Computed values

DFT-r2SCAN gives Na2Cm2Ti3O10 [I4/mmm] an ab-plane effective electron mass of 0.44 mₑ.
r2SCAN+rVV10 gives antimony sulfoiodide [Pnma] an effective electron mass in the b direction of 0.25 mₑ, an a-axis electron effective mass of 0.61 mₑ and an effective mass of electrons along the crystallographic c axis of 2.2 mₑ.